Simulation summary

DFT-HSE06 gives a (010)-cut slab of Ni3AsS (~13 Å thick, indexed on the ordered crystal's axes) an average DOS within approximately ±0.2 eV of the Fermi level of 0.495 states/eV per atom.